non-crystalline InGaZnO4 formed by cooling at 270 kelvin per picosecond, Zn atom (bonded to 4 O; to 5 O without the defect; 2.36 Å from the defect) at an O vacancy holding one H (charge -1; as H on metal; the missing O was bonded to 1 In and 3 Zn; nearest metals In at 1.6 Å, In at 1.8 Å, Zn at 2.0 Å, Zn at 3.6 Å and In at 3.9 Å) | r2SCAN (remark: not checked against measurements; a learned potential made the glass; metals trap two of the electrons, and in HSE06 such forms are almost never as stable as charge +1; includes a lasting rearrangement of the glass; without the cell's charged background, about 0.2 eV higher per unit of positive charge; with the core hole its sign may differ) | initial-state ΔBE(Zn 1s) vs. the Zn mean in the defect-free film 0.29 eV | ΔEB(Zn 1s, initial state) with respect to the same site in the defect-free cell 0.67 eV
amorphous In-Ga-Zn oxide (In:Ga:Zn = 1:2:1), Zn atom (bonded to 4 O; 2.75 Å from the defect) at an O vacancy (charge 0; the missing O was bonded to 3 Ga; nearest metals Ga at 1.6 Å, Ga at 1.8 Å, Ga at 2.4 Å, Zn at 2.7 Å and Ga at 3.5 Å) | r2SCAN (remark: not checked against measurements; a learned potential made the glass; with the core hole its sign may differ) | initial-state ΔBE(Zn 1s) vs. the Zn mean in the defect-free film 0.36 eV | ΔEB(Zn 1s, initial state) with respect to the same site in the defect-free cell 0.44 eV
amorphous gallium zinc oxide with an atomic Ga:Zn ratio of 1:5, Zn atom (bonded to 4 O; 3.76 Å from the defect) at an O vacancy (charge 0; the missing O was bonded to 4 Zn; nearest metals Zn at 1.4 Å, Zn at 1.9 Å, Zn at 1.9 Å, Ga at 3.3 Å and Zn at 3.5 Å) | r2SCAN (remark: not checked against measurements; a learned potential made the glass; with the core hole its sign may differ) | initial-state ΔBE(Zn 1s) vs. the Zn mean in the defect-free film 0.15 eV | ΔEB(Zn 1s, initial state) with respect to the same site in the defect-free cell 0.02 eV
amorphous oxide with a metal composition of In:Ga:Zn = 4:2:3, Zn atom (bonded to 5 O; to 4 O without the defect; 3.79 Å from the defect) at an O vacancy holding one H (charge -1; as H on metal; the missing O was bonded to 1 In, 1 Ga and 1 Zn; nearest metals Zn at 1.8 Å, In at 1.8 Å, In at 2.8 Å, In at 2.9 Å and Ga at 3.1 Å) | r2SCAN (remark: not checked against measurements; a learned potential made the glass; metals trap two of the electrons, and in HSE06 such forms are almost never as stable as charge +1; without the cell's charged background, about 0.2 eV higher per unit of positive charge; with the core hole its sign may differ) | initial-state ΔBE(Zn 1s) vs. the Zn mean in the defect-free film -0.14 eV | ΔEB(Zn 1s, initial state) with respect to the same site in the defect-free cell -0.45 eV
amorphous indium zinc oxide with an atomic In:Zn ratio of 1:5, Zn atom (bonded to 4 O; 3.34 Å from the defect) at an O vacancy holding one H (charge +1; as H on metal; the missing O was bonded to 1 In and 3 Zn; nearest metals Zn at 1.9 Å, Zn at 2.0 Å, In at 2.4 Å, Zn at 2.8 Å and Zn at 3.1 Å) | r2SCAN (remark: not checked against measurements; a learned potential made the glass; without the cell's charged background, about 0.2 eV higher per unit of positive charge; with the core hole its sign may differ) | initial-state ΔBE(Zn 1s) vs. the Zn mean in the defect-free film 0.72 eV | ΔEB(Zn 1s, initial state) with respect to the same site in the defect-free cell 0.13 eV
amorphous oxide with a metal composition of In:Ga:Zn = 5:1:3, Zn atom (bonded to 4 O; 3.10 Å from the defect) at interstitial H (charge -1; as a hydroxyl; nearest metals Zn at 2.4 Å, In at 2.5 Å, In at 2.6 Å, In at 2.9 Å and In at 3.1 Å) | r2SCAN (remark: not checked against measurements; a learned potential made the glass; it may ionize in a larger cell; metals trap two of the electrons, and in HSE06 such forms are almost never as stable as charge +1; includes a lasting rearrangement of the glass; without the cell's charged background, about 0.2 eV higher per unit of positive charge; with the core hole its sign may differ) | initial-state ΔBE(Zn 1s) vs. the Zn mean in the defect-free film 0.13 eV | ΔEB(Zn 1s, initial state) with respect to the same site in the defect-free cell -0.06 eV
amorphous oxide with a metal composition of In:Ga:Zn = 2:1:1, Zn atom (bonded to 4 O; 3.91 Å from the defect) at an O vacancy (charge +2; the missing O was bonded to 3 In and 1 Zn; nearest metals In at 2.2 Å, In at 2.6 Å, Zn at 2.7 Å, In at 2.7 Å and In at 3.3 Å) | r2SCAN (remark: not checked against measurements; a learned potential made the glass; includes a lasting rearrangement of the glass; without the cell's charged background, about 0.2 eV higher per unit of positive charge; with the core hole its sign may differ) | initial-state ΔBE(Zn 1s) vs. the Zn mean in the defect-free film -0.43 eV | ΔEB(Zn 1s, initial state) with respect to the same site in the defect-free cell -0.01 eV
amorphous oxide with a metal composition of In:Ga:Zn = 1:3:6, Zn atom (bonded to 3 O; to 4 O without the defect; 2.20 Å from the defect) at an O vacancy (charge 0; the missing O was bonded to 1 Ga and 2 Zn; nearest metals Zn at 1.6 Å, Ga at 1.6 Å, Zn at 2.2 Å, Zn at 2.6 Å and Ga at 3.3 Å) | r2SCAN (remark: not checked against measurements; a learned potential made the glass; with the core hole its sign may differ) | initial-state ΔBE(Zn 1s) vs. the Zn mean in the defect-free film 0.94 eV | ΔEB(Zn 1s, initial state) with respect to the same site in the defect-free cell 1.03 eV
amorphous oxide with a metal composition of In:Ga:Zn = 1:1:2, Zn atom (bonded to 4 O; 3.63 Å from the defect) at an O vacancy holding two H (charge 0; as two H on metals; the missing O was bonded to 3 In and 1 Zn; nearest metals In at 2.1 Å, Zn at 2.3 Å, In at 2.5 Å, In at 2.6 Å and Zn at 3.4 Å) | r2SCAN (remark: not checked against measurements; a learned potential made the glass; includes a lasting rearrangement of the glass; with the core hole its sign may differ) | initial-state ΔBE(Zn 1s) vs. the Zn mean in the defect-free film -0.30 eV | ΔEB(Zn 1s, initial state) with respect to the same site in the defect-free cell -0.35 eV
amorphous oxide with a metal composition of In:Ga:Zn = 3:1:1, Zn atom (neighbours O at 1.88, 1.90, 2.05 and 2.07 Å; nearest metal Zn at 2.76 Å), defect-free quenched configuration #2 | r2SCAN (remark: not checked against measurements; a learned potential made the glass) | initial-state ΔBE(Zn 1s) vs. the Zn mean in the defect-free film -0.06 eV
amorphous oxide with a metal composition of In:Ga:Zn = 2:2:1, Zn atom (neighbours O at 1.99, 2.01, 2.07, 2.13 and 2.14 Å; nearest metal Ga at 2.88 Å), defect-free quenched configuration #5 | r2SCAN (remark: not checked against measurements; a learned potential made the glass) | initial-state ΔBE(Zn 1s) vs. the Zn mean in the defect-free film 0.27 eV
amorphous In-Zn oxide (In:Zn = 1:3), Zn atom (with a share of the trapped electrons; neighbours O at 1.94 and 2.10 Å; nearest metal Zn at 2.40 Å; 4.4 Å from the defect) at an O vacancy holding one H (charge -1; as H on metal; the missing O was bonded to 2 In and 2 Zn; nearest metals Zn at 1.8 Å, In at 2.0 Å, In at 2.3 Å, Zn at 2.4 Å and Zn at 3.3 Å) | r2SCAN (remark: not checked against measurements; a learned potential made the glass; it may ionize in a larger cell; metals trap two of the electrons, and in HSE06 such forms are almost never as stable as charge +1; without the cell's charged background, about 0.2 eV higher per unit of positive charge; with the core hole its sign may differ) | initial-state ΔBE(Zn 1s) vs. the Zn mean in the defect-free film 0.96 eV | ΔEB(Zn 1s, initial state) with respect to the same site in the defect-free cell 0.53 eV
amorphous indium zinc oxide with an atomic In:Zn ratio of 2:1, Zn atom (neighbours O at 1.89, 1.97, 1.99 and 2.12 Å; nearest metal In at 3.10 Å), defect-free quenched configuration #2 | r2SCAN (remark: not checked against measurements; a learned potential made the glass) | initial-state ΔBE(Zn 1s) vs. the Zn mean in the defect-free film -0.27 eV
amorphous oxide with a metal composition of In:Ga:Zn = 1:3:2, Zn atom (bonded to 4 O; 3.88 Å from the defect) at an O vacancy holding two H (charge +2; as one H on metal and a hydroxyl; the missing O was bonded to 1 Ga and 3 Zn; nearest metals Ga at 1.7 Å, Zn at 2.1 Å, Zn at 2.2 Å, Zn at 2.7 Å and Ga at 3.0 Å) | r2SCAN (remark: not checked against measurements; a learned potential made the glass; includes a lasting rearrangement of the glass; without the cell's charged background, about 0.2 eV higher per unit of positive charge; with the core hole its sign may differ) | initial-state ΔBE(Zn 1s) vs. the Zn mean in the defect-free film 0.48 eV | ΔEB(Zn 1s, initial state) with respect to the same site in the defect-free cell 0.84 eV
amorphous In-Zn oxide (In:Zn = 1:2), Zn atom (bonded to 4 O; 3.70 Å from the defect) at an O vacancy (charge 0; the missing O was bonded to 3 In and 1 Zn; nearest metals In at 1.2 Å, Zn at 2.1 Å, In at 2.3 Å, In at 3.1 Å and In at 3.2 Å) | r2SCAN (remark: not checked against measurements; a learned potential made the glass; the structure isn't a minimum in HSE06; with the core hole its sign may differ) | initial-state ΔBE(Zn 1s) vs. the Zn mean in the defect-free film -0.28 eV | ΔEB(Zn 1s, initial state) with respect to the same site in the defect-free cell -0.10 eV
amorphous oxide with a metal composition of In:Ga:Zn = 3:1:2, Zn atom (bonded to 4 O; to 5 O without the defect; 2.66 Å from the defect) at an O vacancy holding one H (charge -1; as H on metal; the missing O was bonded to 2 In and 2 Zn; nearest metals In at 1.3 Å, In at 1.7 Å, In at 2.8 Å, Zn at 3.8 Å and Ga at 3.8 Å) | r2SCAN (remark: not checked against measurements; a learned potential made the glass; metals trap two of the electrons, and in HSE06 such forms are almost never as stable as charge +1; without the cell's charged background, about 0.2 eV higher per unit of positive charge; with the core hole its sign may differ) | initial-state ΔBE(Zn 1s) vs. the Zn mean in the defect-free film 0.30 eV | ΔEB(Zn 1s, initial state) with respect to the same site in the defect-free cell 0.27 eV